GGA-PBEsol predicts that NiAs-type titanium monoarsenide (at 8 gigapascals) has an atomic volume of 16 A^3/atom.
CHGNet 0.3.0 (machine-learned potential) predicts that AlBN2 [Pmc2_1, no. 26] has an atomic volume of 8 A^3/atom.
r²SCAN predicts that AlPdCaSi2 [I-4m2, no. 119] has a lattice parameter a of 4.081 Å, a c of 10.53 Å, a density of 4.350 g/cm^3 and a mean nearest-neighbour distance of 2.564 Å.
optB86b-vdW predicts that Zn5Al3P4 [Cm, no. 8] (remark: doubtful: it includes the strain energy of another functional's geometry) has a ΔH_mix relative to Al2P (P-3m1) and Zn2P (P-3m1) of 7.777 meV per atom.
GGA-PBEsol gives Zn7MgO8 [P3m1, no. 156] ((0001) plane strained biaxially by +3%) a softest optical mode frequency at q = 0 (negative if unstable) of 87.88 cm-1.
WC gives Ga2Au2CaSr [P-3m1, no. 164] a theoretical bandgap of 0.0 eV.
DFT-LDA gives TiTa2AlC2 [P63/mmc] (on the lattice of TiMo2AlC2) a density of states within about 0.4 eV of the Fermi energy of 0.260 states/eV per atom.
r2SCAN-L predicts that TaPd2 [Cmcm] (+0.8% biaxial strain in the (001) plane) (remark: doubtful) has an E_strain of 2.497 meV per atom and an average in-plane stress (σxx + σyy)/2 (tensile > 0) of 3.115 GPa.
r2SCAN+SOC gives PdPt2LaSi2 [P-3m1, no. 164] an E_form of -1.0 eV per atom.
DFT-LDA gives AuPtSr4 [P4/mmm, no. 123] an E_form of -0.6 eV per atom.
r²SCAN gives stannite SnHgCu2Se4 [I-42m, no. 121] ([001], [110] shear strain component = +1.5%) a softest optical mode frequency at q = 0 (negative if unstable) of 35.98 cm-1.
HSE predicts that W5V3 [Im-3m, no. 229] (keeping the Nb3W5 lattice) has a theoretical bandgap of 0.0 eV.
PET-OMat-S (machine-learned potential) predicts that W3Te4 [P63/m] (+3% uniaxial strain along [1-100]) (remark: without LO-TO splitting) has a highest Γ-point phonon frequency of 200 cm-1.
r²SCAN gives Ir6SiGe [I-42m, no. 121] (uniaxially strained by +2.25% along [001], zero transverse strain) a softest optical mode frequency at q = 0 (negative if unstable) of 52.11 cm-1.
GGA-PBEsol predicts that Zn2AuLuY2 [P-3m1, no. 164] has an atomic volume of 22 A^3/atom.
TM gives TlPSSe2 [Immm, no. 71] a theoretical minimum vertical band gap of 1.071 eV.
GGA-PBEsol predicts that Sn3Ge2CPb2 [R3m, no. 160] has a density of 6.740 g/cm^3, a mean nearest-neighbour distance of 2.479 Å, a lattice parameter a of 4.277 Å, a c of 43.28 Å, an average nearest-neighbor distance around Ge (CN = 4) of 2.585 Å and an average nearest-neighbor distance around C (CN = 4) of 2.394 Å.
r²SCAN predicts that V5Ta [P-3m1, no. 164] (remark: doubtful) has a ρab (phonon-limited, 300 K) of 47.91 μΩ·cm, a 300 K lattice-scattering resistivity along c of 40.31 μΩ·cm, a λep of 1.567 and an electron mean free path (EMFP) at room temperature of 1.309 nm.
DFT-LDA gives Ca4TeSIBr [P2/m, no. 10] an E_form of -1.7 eV per atom.
PET-OMAD-S (machine-learned potential) gives Au3Na2KSb2 [R-3m, no. 166] an E_form of -0.4 eV per atom.
HISS gives CdSnPAs [I212121] a theoretical bandgap of 1.2 eV.
r2SCAN+rVV10 predicts that InNi3Ag2 [R-3m, no. 166] has an atomic volume of 14 A^3/atom.
HSE gives Cd4MgS3Te2 [R3m, no. 160] a theoretical minimum vertical band gap of 0.989 eV and a hole effective mass mh* harmonically averaged over directions of 0.360 m0.
BLYP predicts that ScAsS3 [R3c, no. 161] has a theoretical minimum vertical band gap of 1.571 eV.